DFT results

formula & space group & method & direct absorption onset at α = 1 μm⁻¹ [eV] & calculated absorption onset energy minus bandgap [eV] & direct absorption onset at α = 10 μm⁻¹ [eV] & optical absorption coefficient for vertical transitions at a wavelength of 589 nm [per μm] & limiting efficiency of a 0.5-micrometre-thick solar cell based on the direct absorption spectrum [%] \\
\hline
C$_7$H$_8$MnN$_4$O$_3$ & P$\bar{1}$ & r²SCAN+rVV10 shifted to the HSE06 gap & 3.33 & 0.09 & 3.67 & 0.00 & 2.1 \\